Computed values

ZnEt2 adsorbed on GaN(0001), with three F for every four top Ga atoms (adsorbed without dissociation, 0.95/nm²) was studied in r2SCAN+rVV10 (remark: the slab has an unscreened polarization field; at best metastable, as a reacted form is lower in r2SCAN+rVV10; a bond of the surface opens), where its shortest bond from adsorbate Zn to surface Ga equals 2.54 Å, its shortest bond from adsorbate C to surface Ga equals 2.18 Å, its largest change in Zn-C bond length on adsorption equals 0.125 Å, its largest change in C-C bond length on adsorption equals 0.033 Å and its largest change in C-H bond length on adsorption equals 0.023 Å.